Simulation summary

formula	space group	case	functional	remark	initial-state Si 2p core-level binding energy shift relative to the pristine crystal for an atom 2.8 Å from the defect center [eV]	initial-state E_B(defective) − E_B(pristine) for Si 2p, averaged over 2 atoms 2.9 Å from the defect center [eV]	initial-state E_B(defective) − E_B(pristine) for Si 2p, averaged over 3 atoms 3.5 Å from the defect center [eV]	initial-state E_B(defective) − E_B(pristine) for Si 2p, averaged over 2 atoms 3.9 Å from the defect center [eV]	initial-state E_B(defective) − E_B(pristine) for Si 2p, averaged over 2 atoms 4.2 Å from the defect center [eV]	initial-state E_B(defective) − E_B(pristine) for Si 2p, averaged over 3 atoms 4.6 Å from the defect center [eV]
diamond cubic Si	Fd-3m	S_Si-Te_Si, charge state +2	r²SCAN	such values missed their lab check; one k-point can split like atoms by about 0.3 eV; the frozen core may make Si's shifts 10 to 20% too large	1.40	1.40	1.07	0.68	0.60	0.44